H interstitial defect in amorphous InGaZnO4 (model 7 (168 atoms/cell)) was studied in HSE06 + transition-state theory with r2SCAN prefactors (remark: a learned potential made the glass; the activation energy is too high, to judge by measurements), where its activation energy for defect diffusion (charge +1, 100–400 °C) equals 1.19 eV and its lg(D0 / cm² s⁻¹), charge state +1, Arrhenius fit over 100–400 °C equals -1.6. Within ωB97M-V//ωB97X-D3(BJ), the gas-phase ion-pair formation e⁻ + dmamp → CH2NMe2⁻ + Me2CO⁺ + e⁻ (parent molecule: 1-dimethylamino-2-methyl-2-propoxyl radical) (remark: not checked against measurements) is found to have a thermodynamic energy threshold E_thr at 0 K of 9.58 eV.